First-principles data

Task: estimate the PBEsol result for the (100) Mg1 O4 Zn3 surface [#44] (6.9 Å thick).
Answer: ionization energy 5.43 eV

Task: estimate the SCAN result for a neutral hydrogen interstitial defect in B4 Sc1 Ta1 [#47] (24 atoms/cell).
Answer: density of states within about 0.4 eV of the Fermi level 0.134 states/eV per atom

Q: What does PBE give for C3 Ge1 Si3 Sn1 [#6]?
A: The volume is 14.3 Å³/atom.

Q: What does LDA give for Cr1 F6 V1 [#148] (remark: doubtful: it includes the strain energy of another functional's geometry)?
A: The energy of mixing from VF3 and CrF3 in the R-3c structure is 10.18 meV/atom.

Q: What does r2SCAN give for the neutral hafnium vacancy in C2 Hf1 Si1 [#160] (28-atom cell, chemical potentials of the pure elements)?
A: The defect formation energy is 7.52 eV.

Task: estimate the PBEsol result for the (112̄0) WC-type MoN surface [#187] (10.0 Å thick).
Answer: mean distance to the nearest neighbour 2.116 Å, distance between the film's outermost nuclei 8.398 Å and shortest distance between two atoms 2.060 Å

Task: estimate the PBEsol result for the (010) C1 N2 V1 W2 surface [#38] (5.7 Å thick).
Answer: surface energy 3.07 J/m2

Task: estimate the PBE result for the (11-20) surface of A-type Y2O3 [P-3m1] (7.3 Å film).
Answer: mean distance to the nearest neighbour 2.167 Å, distance between the film's outermost nuclei 5.751 Å and shortest distance between two atoms 2.101 Å